* CuMn2O4 in I41/a: r2SCAN+U largest atomic moment 3.32 μB, size of the spin polarisation at Fermi level 100 %, lead of parallel spins over the best other order 19.9 meV per magnetic atom
* magnesium gallium chromium sulfide MgGaCrS4 in Imma: r²SCAN largest atomic moment 2.76 μB, magnetisation 0.00 T, lead of parallel spins over the best other order -10 meV per magnetic atom
* V2MnFe intermetallic in Fm-3m: r²SCAN largest atomic moment 2.89 μB, magnetisation 0.22 T, size of the spin polarisation at Fermi level 53 %
* YNi4Zn intermetallic in P-6m2: r²SCAN largest atomic moment 0.08 μB, magnetisation 0.03 T, size of the spin polarisation at Fermi level 23 %, lead of parallel spins over the best other order 0.0 meV per magnetic atom
* yttrium scandium germanide YSc3Ge2 in P4/nmm: r²SCAN largest atomic moment 0.22 μB, magnetisation 0.13 T, size of the spin polarisation at Fermi level 49 %, lead of parallel spins over the best other order 16 meV per magnetic atom
* Fe5Pt3 intermetallic in Cmmm: r²SCAN largest atomic moment 3.21 μB, magnetisation 1.77 T, size of the spin polarisation at Fermi level 51 %, lead of parallel spins over the best other order 90 meV per magnetic atom
* Fe2OCl4 in Pmmn: r²SCAN largest atomic moment 3.44 μB, magnetisation 0.00 T, lead of parallel spins over the best other order -277 meV per magnetic atom
* La12Mn2Ag3Zn2 intermetallic in Immm: r²SCAN largest atomic moment 3.41 μB, magnetisation 0.00 T, size of the spin polarisation at Fermi level 0.0 %, lead of parallel spins over the best other order -57.2 meV per magnetic atom
* copper manganese oxide Cu4Mn7O16 in C2221: r²SCAN (remark: the magnetic order is undecided) largest atomic moment 2.78 μB, magnetisation 0.89 T
* manganese tin chloride MnSnCl4 in Fdd2: r2SCAN+U largest atomic moment 4.50 μB, magnetisation 0.00 T, lead of parallel spins over the best other order -12 meV per magnetic atom
* lithium iron oxide Li4Fe6O11 in C2/m: r²SCAN largest atomic moment 3.80 μB, magnetisation 0.00 T, lead of parallel spins over the best other order -228 meV per magnetic atom
* thorium plutonium telluride ThPuTe2 in Fm-3m: r²SCAN (remark: the magnetic order is undecided) largest atomic moment 5.57 μB, magnetisation 0.00 T